Simulation summary

copper (space group Fm-3m, no. 225), interstitial-substitutional B-Cl pair (Cl on the Cu site), 108-site supercell by PBEsol on rescaled r²SCAN geometries (remark: not checked against measurements; the lone B has another site of nearly the same energy) => binding energy of the lowest-energy configuration found (positive = attractive) 0.109 eV